Calculated properties

## orthorhombic Cu2GaLa2 (Immm), (100) surface plane, film 4.3 angstroms in thickness
HSE06 results
computed band gap: 0.00 eV

## Ti4GaC2Se (P-6m2), (11-20) surface, 7.8 Å film
HSE06 results
computed band gap: 0.00 eV

## tetragonal As2LaNi (P4/nmm), (100) surface plane, film 7.9 angstroms in thickness
HSE12 results
computed band gap: 0.00 eV

## Ti6CoNi2Pd3 (Cmmm)
HSE12 results
computed band gap: 0.00 eV

## rhombohedral AlAsCdSe (R3m)
HSE12 results
computed band gap: 2.30 eV

## tetragonal Ba5GaMg4 (P4/mmm), (110) surface plane, film 8.8 angstroms in thickness
r²SCAN+SOC results
computed band gap: 0.00 eV

## orthorhombic TaTi3W4 (Cmm2), (010) surface plane, film 9.0 angstroms in thickness
HISS results
computed band gap: 0.00 eV

## cubic CoSc (Pm-3m), (110) surface plane, film 8.7 angstroms in thickness
HSE06 results
computed band gap: 0.00 eV
measured: bulk CoSc (CsCl type, Pm-3m): band gap = 0 eV (a metal, no gap)

## monoclinic ordered Mg0.5Zn2.5Au (C2/m)
HSE06 results
computed band gap: 0.00 eV

## rhombohedral Ba6N6ORu2 (R-3)
HISS results
remark: doubtful
computed band gap: 1.24 eV

## monoclinic Cu2S3Zr (Cm)
HSE06 results
computed band gap: 1.03 eV

## NbPd2Zr3, (110) surface slab, t_film ≈ 10 Å, surface ∥ parent {110}_cubic, outermost Pd → Pt
HSE06 results
computed band gap: 0.00 eV